DFT results

Q: What does a collision-limit estimate on ωB97M-V//PBE0-D3(BJ) give for the gas-phase reaction BCl2(OtBu) → BCl2 + OtBu (remark: not checked against measurements)?
A: The log10(k∞,max/s⁻¹) at 200 °C is -43.2, the log10(k∞,max/s⁻¹) at 300 °C is -32.2 and the log10(k∞,max/s⁻¹) at 400 °C is -24.5.

Task: estimate the a collision-limit estimate on ωB97M-V//PBE0-D3(BJ) result for the gas-phase reaction BiH2(SiMe3) → BiH2 + SiMe3 (remark: not checked against measurements).
Answer: log10(k∞,max/s⁻¹) at 200 °C -7.7, log10(k∞,max/s⁻¹) at 300 °C -3.2 and log10(k∞,max/s⁻¹) at 400 °C -0.2

Q: What does a collision-limit estimate on CCSD(T)//PBE0-D3(BJ) give for the gas-phase reaction S(OEt)2 → S(OEt) + OEt (remark: not checked against measurements)?
A: The log10(k∞,max/s⁻¹) at 200 °C is -9.4, the log10(k∞,max/s⁻¹) at 300 °C is -4.2 and the log10(k∞,max/s⁻¹) at 400 °C is -0.5.

Task: estimate the a collision-limit estimate on ωB97M-V//PBE0-D3(BJ) result for the gas-phase reaction AsCl2(NHMe) → AsCl2 + NHMe (remark: not checked against measurements).
Answer: log10(k∞,max/s⁻¹) at 200 °C -10.7, log10(k∞,max/s⁻¹) at 300 °C -5.6 and log10(k∞,max/s⁻¹) at 400 °C -2.0